DFT results

Compound & System & Theory & Remark & Result \\
\hline
S replacing one Si atom near the interface of the SiO$_2$/Si(001) stack after H addition & Si side of interface 1, d = 4.0 Å & r²SCAN & one site in one model; not checked against measurements & H binding energy at fixed charge state q = +1 (free-atom reference, positive = bound) 2.90 eV; H binding energy at fixed charge state q = 0 (free-atom reference, positive = bound) 2.73 eV; energy required to remove H as a free atom with E$_F$ at the top of the Si valence band 2.90 eV; energy required to remove H as a free atom with E$_F$ at the center of the Si bandgap 2.90 eV; E$_b$ vs. free H atom (E$_F$ = E$_C$ of Si, positive if bound) 2.81 eV \\
P on Si's site with added H near the interface of HfO2/SiO2 on Si(001) & d = 7.2 Å into Si, interface 1: upper Si(001)/SiO$_2$ & r²SCAN & one site in one model; not checked against measurements & H binding energy at fixed charge state q = +1 (free-atom reference, positive = bound) 0.86 eV \\
N on O's site with added H near the interface of amorphous Al2O3 on β-Ga2O3(-201) & 1.1 Å into the β-Ga2O3 from interface 1 & HSE & one site in one model; the passivant doesn't stay bonded at the defect; its depth differs with its charge; not checked against measurements & H binding energy at fixed charge state q = +1 (free-atom reference, positive = bound) 3.74 eV \\
near-interfacial V_O defect with one H atom added, a-SiO$_2$ on a-InGaZnO$_4$ & 1.5 Å from interface 2 on the amorphous SiO$_2$ side & HISS & one site in one model; includes a wider rearrangement of the stack; an unsure charge correction; the passivant doesn't stay bonded at the defect; not checked against measurements & energy released on binding a free H atom, with the Fermi level at the valence-band maximum of amorphous InGaZnO$_4$ 6.24 eV; binding energy E$_b$ referenced to an isolated H atom, positive for a bound state, for the Fermi level at the middle of the amorphous InGaZnO$_4$ band gap 4.47 eV; detachment energy of hydrogen as a free atom when the Fermi level lies at the conduction band edge of amorphous InGaZnO$_4$ 2.69 eV \\
near-interfacial V_O defect with one H atom added, a-La$_2$O$_3$ on a-SiO$_2$ & 2.4 Å from interface 1 on the amorphous La$_2$O$_3$ side & r²SCAN & one site in one model; a lower electronic state wasn't relaxed; includes a wider rearrangement of the stack; not checked against measurements & detachment energy of hydrogen as a free atom when the Fermi level lies at the conduction band edge of amorphous La$_2$O$_3$ 3.54 eV \\
oxygen dangling bond (two hafnium neighbors) with added hydrogen close to the interface of amorphous HfO$_2$ on single-layer WS$_2$ & 1.2 Å from interface 2 on the amorphous HfO$_2$ side & HSE06+D3(BJ) & one site in one model; the defect moves or rebonds away from this site; a lower structure may be missing; not checked against measurements & passivation energy relative to a free H atom (positive for binding), E$_F$ at the valence-band edge of monolayer WS$_2$ 4.61 eV \\
C on O's site with added H near the interface of amorphous Al2O3 on amorphous InGaZnO4 & 1.2 Å into the amorphous InGaZnO4 from interface 1 & HISS & one site in one model; includes a wider rearrangement of the stack; not checked against measurements & H binding energy at fixed charge state q = +4 (free-atom reference, positive = bound) 1.33 eV; H binding energy at fixed charge state q = +3 (free-atom reference, positive = bound) 3.48 eV \\
C_O + H near the interface of amorphous Al$_2$O$_3$ on amorphous InGa$_3$Zn$_2$O$_8$ & 5.9 Å from interface 1 on the amorphous InGa$_3$Zn$_2$O$_8$ side & HISS & one site in one model; includes a wider rearrangement of the stack; an unsure charge correction; not checked against measurements & detachment energy of hydrogen as a free atom when the Fermi level lies at the conduction band edge of amorphous InGa$_3$Zn$_2$O$_8$ 2.56 eV \\
C on O's site with added H near the interface of amorphous Al2O3 on amorphous InGaZn4O7 & 0.3 Å into the amorphous Al2O3 from interface 1 & r²SCAN & one site in one model; includes a wider rearrangement of the stack; its depth differs with its charge; the passivant doesn't stay bonded at the defect; a nearby site is lower; a lower state of another sort isn't counted; an unsure charge correction; not checked against measurements & energy released on binding a free H atom, with the Fermi level at the valence-band maximum of amorphous InGaZn$_4$O$_7$ 4.12 eV; binding energy E$_b$ referenced to an isolated H atom, positive for a bound state, for the Fermi level at the middle of the amorphous InGaZn$_4$O$_7$ band gap 3.46 eV \\
N replacing one Si atom near the interface of the HfO$_2$/Si(001) stack after H addition & 8.2 Å deep in Si, interface 2, bottom Si(001)/HfO$_2$ interface & HISS & one site in one model; the passivant doesn't stay bonded at the defect; not checked against measurements & H binding energy at fixed charge state q = 0 (free-atom reference, positive = bound) 2.96 eV; energy required to remove H as a free atom with E$_F$ at the top of the Si valence band 2.51 eV; energy required to remove H as a free atom with E$_F$ at the center of the Si bandgap 2.96 eV; E$_b$ vs. free H atom (E$_F$ = E$_C$ of Si, positive if bound) 2.86 eV \\
Si vacancy–H complex near the Si$_3$N$_4$/Si(001) interface & Si side of interface 1, d = 3.8 Å & HSE & one site in one model; the defect moves or rebonds away from this site; includes a wider rearrangement of the stack; the carrier is trapped on other atoms nearby; not checked against measurements & H binding energy at fixed charge state q = 0 (free-atom reference, positive = bound) 2.37 eV \\
As on Si's site with added H near the interface of SiO2 on Si0.75Ge0.25(001) strained to Si & 3.5 Å from interface 1 on the Si$_{0.75}$Ge$_{0.25}$ side & r²SCAN & one site in one model; not checked against measurements & H binding energy at fixed charge state q = +1 (free-atom reference, positive = bound) 0.87 eV \\
V_O+H near the SiO$_2$/relaxed Si$_{0.5}$Ge$_{0.5}$(001) interface & 0.0 Å from interface 1 on the amorphous SiO$_2$ side & HISS & one site in one model; not checked against measurements & H binding energy at fixed charge state q = 0 (free-atom reference, positive = bound) 1.03 eV; H binding energy at fixed charge state q = -1 (free-atom reference, positive = bound) 4.33 eV; E$_{bind}$(H) (relative to the isolated atom, ε$_F$ at the VBM of Si$_{0.5}$Ge$_{0.5}$, positive if exothermic) 1.75 eV; H binding energy relative to the gas-phase atom (positive when bound, E$_F$ midway between the VBM and CBM of Si$_{0.5}$Ge$_{0.5}$) 1.16 eV; energy cost of removing the bound H as a free atom with E$_F$ at the conduction band edge of Si$_{0.5}$Ge$_{0.5}$ 1.72 eV \\
an O vacancy with added H near the interface of SiO2 on the polar faces of 4H-SiC (model 3) & 0.8 Å into the amorphous SiO2 from interface 1, the Si face, (0001), of 4H-SiC against SiO2 & HSE & one site in one model; not checked against measurements & H binding energy at fixed charge state q = +1 (free-atom reference, positive = bound) 4.27 eV; H binding energy E$_B$ w.r.t. the free atom in the p-type limit (E$_F$ at the VBM of 4H-SiC, positive means bound) 3.18 eV; hydrogen binding energy referenced to the isolated atom (Fermi energy at the center of the 4H-SiC bandgap, positive if favorable) 1.61 eV \\
an O vacancy with added H near the interface of amorphous HfO2 on amorphous SiO2 & 1.5 Å into the amorphous SiO2 from interface 1 & r²SCAN & one site in one model; not checked against measurements & H binding energy at fixed charge state q = +1 (free-atom reference, positive = bound) 4.06 eV; H binding energy at fixed charge state q = 0 (free-atom reference, positive = bound) 2.34 eV; binding energy E$_b$ referenced to an isolated H atom, positive for a bound state, for the Fermi level at the middle of the amorphous HfO$_2$ band gap 3.22 eV \\
near-interfacial V_O defect with one H atom added, a-HfO$_2$ on a-Al$_2$O$_3$ & 0.9 Å from interface 1 on the amorphous Al$_2$O$_3$ side & HSE & one site in one model; a lower structure may be missing; the passivant doesn't stay bonded at the defect; a nearby site is lower; a lower state of another sort isn't counted; includes a wider rearrangement of the stack; its depth differs with its charge; not checked against measurements & energy released on binding a free H atom, with the Fermi level at the valence-band maximum of amorphous HfO$_2$ 4.98 eV \\